DFT results

HSE06 hybrid DFT gives interstitial H near the interface of SiO2 on Si0.75Ge0.25(001) strained to Si (0.9 Å into the Si0.75Ge0.25 from interface 2, bonded to 2 Si at charge +1, bonded to 1 Si at charge -1) (remark: one site in one model; a metastable level; this method missed its lab check) a (+1/0) charge transition level above the VBM of Si0.75Ge0.25 of 0.76 eV, a depth of the (+1/0) level below the Si0.75Ge0.25 conduction band minimum of 0.15 eV, a defect level (+1/0) above EV of a-SiO2 of 5.15 eV, an energy from the +1/0 transition level up to the amorphous SiO2 CBM of 2.32 eV, a (0/-1) charge transition level above the VBM of Si0.75Ge0.25 of 0.42 eV and a depth of the (0/-1) level below the Si0.75Ge0.25 conduction band minimum of 0.49 eV.
TASK predicts that an O vacancy with added F near the interface of HfO2/SiO2 on Si0.75Ge0.25(001) strained to Si (on the amorphous SiO2 side, 0.1 Å from interface 1 between SiO2 and the top (001) face of Si0.75Ge0.25) (remark: one site in one model; a metastable level in HSE06; the same calculation in HSE06 missed its lab check) has a (+1/0) charge transition level above the VBM of Si0.75Ge0.25 of 0.50 eV.
r2SCAN meta-GGA gives a Ge vacancy near the interface of pseudomorphic Si0.75Ge0.25 on Si(001) (4.9 Å into the Si0.75Ge0.25 from interface 1, at a site bonded to 1 Ge + 3 Si) (remark: one site in one model; one charge is only metastable; the same calculation in HSE06 missed its lab check) a (+2/+1) charge transition level above the VBM of Si0.75Ge0.25 of -0.28 eV and a (+1/0) charge transition level above the VBM of Si0.75Ge0.25 of -0.22 eV.